Calculations on SrHgZn2F8 (#82) with r2SCAN yield an electron density-of-states effective mass of 0.55 m0, an effective density of states in the conduction band at 300 K of 1e+19 cm^-3, an energy distance from the lowest conduction band to the next of 4.24 eV, a valence-band hole effective mass of 4.9 m0, a hole density-of-states effective mass of 9.9 m0 and an effective density of states at the valence band edge at 300 K of 7.9e+20 cm^-3.

With r2SCAN+rVV10, we obtain for Rb2Sm2PaTe6 (#12) an electron density-of-states effective mass of 2.2 m0, an effective density of states in the conduction band at 300 K of 8.2e+19 cm^-3, a CB1–CB2 separation within the CBM spin channel of 0.00 eV, an energy separation to the opposite-spin conduction band minimum of 0.09 eV, a hole density-of-states effective mass of 15 m0 and an effective density of states at the valence band edge at 300 K of 1.4e+21 cm^-3.

With r2SCAN, we obtain for B2 NaH an electron density-of-states effective mass of 1.2 m0, an effective density of states in the conduction band at 300 K of 3.4e+19 cm^-3, a valence-band hole effective mass of 0.66 m0, a hole density-of-states effective mass of 0.65 m0 and an effective density of states at the valence band edge at 300 K of 1.3e+19 cm^-3.

Calculations on NH4SbCl6 (#15) with r2SCAN+rVV10 yield an electron density-of-states effective mass of 2.2 m0, an effective density of states in the conduction band at 300 K of 8.3e+19 cm^-3, an energy distance from the lowest conduction band to the next of 0.05 eV, a valence-band hole effective mass of 6.7 m0, a hole density-of-states effective mass of 9.3 m0 and an effective density of states at the valence band edge at 300 K of 7.2e+20 cm^-3.